DFT results

r²SCAN predicts that an N vacancy near the interface of SiO2 on Si3N4 (3.1 Å into the amorphous Si3N4 from interface 1, at a site bonded to 3 Si, Fermi level at the VBM of amorphous Si3N4, against N2 molecules) (remark: one site in one model; not converged with the cell's size; not checked against measurements) has an E_form(q = -3) of 11.43 eV and an E_form(q = -4) of 14.84 eV.

r2SCAN+rVV10 predicts that a t-ZrO2 (001) slab in vacuum (P42/nmc, 6 cation layers) (each surface loses 1 O per 26 Å² cell and gains 2 F per O lost, hkl referred to a 3.6 × 3.6 × 5.2 Å cell) (remark: not checked against measurements; the film left that phase as it relaxed, and what it became depends on the search) has a mean cation q_Bader (cation layer 1 from the surface, two-face average) of 2.69 e, a mean cation q_Bader (cation layer 2 from the surface, two-face average) of 2.68 e and a mean cation q_Bader (cation layer 3 from the surface, two-face average) of 2.68 e.

B2GP-PLYP-D3(BJ)//ωB97X-D3(BJ) gives gaseous HfCp(OMe) (name: (cyclopentadienyl)(methoxo)hafnium) (remark: not checked against measurements; spin-contaminated) an EA (vertical) of 0.21 eV, an electron affinity E(optimized neutral) − E(optimized anion) of 0.28 eV and a negative-ion vertical detachment energy of 0.30 eV.

PBEsol ΔSCF on r2SCAN+rVV10 geometries predicts that an N atom (in C3H8N; bonded to 2 C, and to Ge of the surface) of the adsorbed product of the step Hf(NEtMe)4 → Hf(NEtMe)3* + NEtMe* on p(2×2) asymmetric-dimer reconstruction of clean Ge(100) (0.78 nm⁻² coverage) (remark: its lab check passed, but had no case like this; the product may have lower forms) has a binding energy E_b of the nitrogen 1s level with respect to the vacuum level of the surface without adsorbates (calibrated to one measured line) of 402.56 eV.

CCSD(T)//ωB97X-D3(BJ) predicts that the electron-induced ion-pair dissociation of gaseous AlH3(C2H4) into C2H4⁺ and AlH3⁻ (remark: not checked against measurements) has a 0 K thermochemical threshold energy of 10.49 eV.

r²SCAN gives an O atom (bonded to 2 In and 2 Ga; to 1 In and 2 Ga without the defect; 3.13 Å from the defect) at an O vacancy holding one H (charge +1; as H on metal; the missing O was bonded to 2 In, 1 Ga and 1 Zn; nearest metals In at 2.1 Å, Zn at 2.2 Å, Ga at 2.2 Å, In at 2.8 Å and Ga at 3.3 Å) in amorphous InGaZnO4 (cooled at 3 K/ps) (remark: such values missed their lab check; a learned potential made the glass; includes a lasting rearrangement of the glass) a ¹⁷O quadrupole coupling C_Q (eQV_zz/h) of 2.65 MHz and an asymmetry parameter of the nuclear quadrupole interaction of 0.64.

a collision-limit estimate on CCSD(T)//PBE0-D3(BJ) with Lindemann falloff predicts that the gas-phase reaction OCHCHCO → CHCHO + CO (remark: not checked against measurements; a species has a lower, rearranged form; the products need a change of spin) has a log10 of an upper bound on the rate constant in s⁻¹ at 300 °C, in 100 Pa of N2 of -11.5.

HSE gives substitutional Nb (Nb_Si) in diamond cubic Si (Fd-3m) (energetically preferred configuration in each charge state) a relaxation volume for q = +1, E_F at the VBM of 0.1 Å^3, a ΔV_rel (q = +1, E_F = E_C) of -2.8 Å^3, a gradient of formation energy against tensile biaxial strain, (001) plane, charge +1, p-type limit (E_F at VBM) of -1 meV/%, a dE_f/dε for uniaxial stress ∥ [110] (ε > 0 in tension, q = +1, E_F = E_VBM, min. over orientations) of -58 meV/% and a max. dE_f/dε over orientations (uniaxial stress ∥ [110], tensile ε > 0, q = +1, E_F = E_VBM) of 57 meV/%.

rev-vdW-DF2 on r2SCAN+rVV10 geometries predicts that one Ca atom on a free-standing 1H-WS2 sheet with an isolated W vacancy (remark: not checked against measurements; a trap on the path costs more to leave; leaving the opening costs more) has a barrier to cross the sheet from its landing position of 0.58 eV.

HSE06 on r2SCAN geometries predicts that a Zn atom (bonded to 4 O at 1.97 to 2.05 Å) (the lower in coupling of 2 such) in amorphous In-Ga-Zn-O (In:Ga:Zn = 5:1:6) (melt-quench model no. 1, without defects) (remark: such values missed their lab check; a learned potential made the glass) has a ⁶⁷Zn quadrupole coupling C_Q (eQV_zz/h) of -19.2 MHz.

GGA-PBEsol predicts that Chevrel-type Mo6CdS8 (r2SCAN-relaxed structure) has a (ρ₀λ)_a, constant mean free path of 33.6 ×10⁻¹⁶ Ω m², a resistivity–mean free path product for transport along c, constant-λ approximation of 27.7 ×10⁻¹⁶ Ω m² and a resistivity × mean free path (constant MFP, based on direction-averaged conductivity) of 31.4 ×10⁻¹⁶ Ω m².

r2SCAN+rVV10 predicts that dicarbonyl(methylcyclopentadienyl)(nitrosyl)molybdenum adsorbed on a full inhibitor layer of acetylacetone (enol) (bound by Hacac + NH2* → C5H7O2* + NH3; 3.4 per nm²) on a-Si3N4 with an areal density of 4.3 per nm² for NH2 and 4.3 per nm² for NH (1.16 nm² surface unit cell) (remark: one patch of a glass that a learned potential made; the slab has a lower form) has a shortest H–O distance between the molecule and an inhibitor (H in the molecule, O in the inhibitor) of 2.36 Å, a precursor Mo height relative to the top of the undisturbed layer (highest heavy atom) of 2.2 Å and a net Bader charge on the adsorbed molecule of -0.01 e.